DFT results

non-crystalline InGaZnO$_{4}$ formed by cooling at 3 kelvin per picosecond, O atom (bonded to 2 In, 1 Ga and 1 Zn at 1.90 to 2.27 Å) (the lower in coupling of 2 such), undefected host, quenched structure no. 8 by LAK on r²SCAN geometries (remark: such values missed their lab check; a learned potential made the glass) => C_Q(¹⁷O) -3.60 MHz